DFT results

| Formula | Symmetry | Case | Method | Remark | Result |
|---|---|---|---|---|---|
| hexagonal antiperovskite Ba3SbN | P63/mmc | - | r2SCAN+rVV10 | - | net magnetic moment 0.00 μB/atom |
| Hf2AlC MAX phase | - | - | r²SCAN | - | calculated band gap 0.00 eV |
| SrAu3Ge | P4/nmm | (001)-oriented surface | r²SCAN | - | surface energy 0.79 J/m2 |
| PbNiF6 | R-3 | - | r²SCAN | - | shear modulus 27 GPa; Young's modulus 63 GPa |
| EuGe2-type calcium disilicide | - | - | r²SCAN | - | bulk modulus 65 GPa |
| Ti5SnSb2 | I4/mcm | temperature: 300 | GGA-PBEsol | without scattering by electrons; metallic, and in good metals electrons carry most of the heat; the lattice part leaves out scattering by electrons, so may be too high | lattice thermal conductivity in its best direction at 300 K by the Boltzmann equation in PBEsol 3.51 W/(m K); mean lattice thermal conductivity with one isotope of each element at 300 K by the Boltzmann equation in PBEsol 3.45 W/(m K); lattice thermal conductivity along a at 300 K by the Boltzmann equation in PBEsol 3.51 W/(m K); lattice thermal conductivity along b at 300 K by the Boltzmann equation in PBEsol 3.51 W/(m K); lattice thermal conductivity along c at 300 K by the Boltzmann equation in PBEsol 3.16 W/(m K) |
| Ag2GaAlS4 | I-4 | (110)-oriented surface | r²SCAN | - | surface energy 0.52 J/m2 |
| RbSc2F7 | Cmmm | - | diffusion Monte Carlo on cohesion (with LDA's fixed nodes, against r2SCAN) | - | correction by diffusion Monte Carlo to the cohesive energy 0.00 eV per atom |